First-principles data

At the DFT-r2SCAN level, Y2Mn3Ge4 (Cmce) shows a number of 4p electrons per germanium atom in filled states of 3.2 and an occupied Ge 4p band centre relative to EF of -2.95 eV. According to DFT-r2SCAN, CoPtGe2 (cobalt platinum germanide) (Pmc2_1) has a maximum ρλ over the transport axes of 52.7 ×10⁻¹⁶ Ω m². According to DFT-r2SCAN, intermetallic Sr3Ag2Ga4 (C2/m) has a stiffness coefficient c44 of 33.2 GPa, a stiffness coefficient c55 of 15.1 GPa, a stiffness coefficient c66 of 30.8 GPa, a stiffness coefficient c15 of -15.5 GPa, a stiffness coefficient c25 of 0.7 GPa and a stiffness coefficient c35 of -18.8 GPa. At the DFT-HSE06 level, K3CuTe2 (potassium copper telluride) (R-3c) shows a calculated VBM–CBM gap of 2.9 eV. According to r2SCAN+U, V4O5F7 (P1) has a ΔE to next VB (same spin) of 0.01 eV. According to DFT-r2SCAN, UNi5Si3 (Pnma) has a DOS at the Fermi level (SOC included) of 0.68 per eV per atom. According to r2SCAN+U, Zn2NiTa2O8 (C2/c) has a ratio of bulk modulus to shear modulus of 2.67, a longitudinal elastic wave velocity (vl) of 5.47 km/s, a S-wave velocity VS of 2.73 km/s, a Debye-averaged speed of sound of 3.06 km/s, a ΘD of 409 K and a κ_min of 1.2 W m-1 K-1. According to DFT-HSE06, Fr2MnCl5 (francium manganese chloride) (I4mm) has a largest sphere-integrated Mn moment magnitude of 3.69 μ_B.